Calculated properties

## MgCdSe$_{2}$ (P3m1)
PET-OMAD-S (machine-learned potential) results
volume per atom: 27.2 Å^3/atom

## Ti$_{3}$Mn$_{3}$InSb (Amm2), +0.8% biaxial strain in the (001) plane
AM05 results
remark: doubtful
calculated VBM–CBM gap: 0.00 eV